Computed values

interstitial-type O defect near the boundary of non-crystalline Al$_{2}$O$_{3}$ on non-crystalline InGaZnO$_{4}$, depth of 5.0 Å in amorphous Al$_{2}$O$_{3}$ from interface 2, 1 O neighbor(s) in charge state +2, 3 Al neighbor(s) in charge state -2 | HSE06 (remark: one site in one model; shallow levels aren't counted; its depth differs with its charge) | stable charge state at the VBM of amorphous InGaZnO$_{4}$ 2 e | equilibrium defect charge in the n-type limit, E$_{F}$ = E$_{C}$ of amorphous InGaZnO$_{4}$ -2 e
near-interface C_O in a-SiO$_{2}$/a-InGaZnO$_{4}$ (model 2), 6.6 Å into the a-InGaZnO$_{4}$ from interface 1 | HISS (remark: one site in one model; shallow levels aren't counted; includes a wider rearrangement of the stack) | stable charge state at the VBM of amorphous InGaZnO$_{4}$ 6 e